DFT results

amorphous 1:1:4 indium-gallium-zinc oxide, Ga atom (bonded to 5 O; 2.74 Å from the defect) at interstitial H (charge -1; as a hydroxyl; nearest metals Zn at 2.3 Å, In at 2.6 Å, Ga at 2.7 Å, In at 2.8 Å and Ga at 2.8 Å) | r²SCAN (remark: such values missed their lab check; a learned potential made the glass; it may ionize in a larger cell; metals trap two of the electrons, and in HSE06 such forms are almost never as stable as charge +1) | ⁷¹Ga quadrupolar coupling constant C_Q: 21.4 MHz | η (EFG): 0.36
amorphous In-Ga-O with In:Ga = 1:5, Ga atom (bonded to 4 O; 3.15 Å from the defect) at an O vacancy (charge +2; the missing O was bonded to 2 In and 2 Ga; nearest metals Ga at 2.0 Å, In at 2.4 Å, In at 3.0 Å, Ga at 3.1 Å and In at 3.3 Å) | HSE06 on r2SCAN geometries (remark: such values missed their lab check; a learned potential made the glass; includes a lasting rearrangement of the glass; the sign means little, as η is near 1) | ⁷¹Ga quadrupolar coupling constant C_Q: 8.4 MHz
InGaZnO4 in the amorphous phase, Ga atom (bonded to 4 O; 3.61 Å from the defect) at an O vacancy (charge 0; the missing O was bonded to 2 In, 1 Ga and 1 Zn; nearest metals In at 1.9 Å, Zn at 2.0 Å, Ga at 2.0 Å, In at 2.1 Å and Zn at 3.3 Å) | HSE06 on r2SCAN geometries (remark: such values missed their lab check; a learned potential made the glass) | ⁷¹Ga quadrupolar coupling constant C_Q: 15.1 MHz
amorphous Ga-Zn-O with Ga:Zn = 5:1, Ga atom (bonded to 4 O at 1.82 to 1.86 Å) (the 2nd highest in coupling of 3 such), defect-free, quenched sample 1 | r2SCAN with semicore states (remark: such values missed their lab check; a learned potential made the glass) | ⁷¹Ga quadrupolar coupling constant C_Q: 8.9 MHz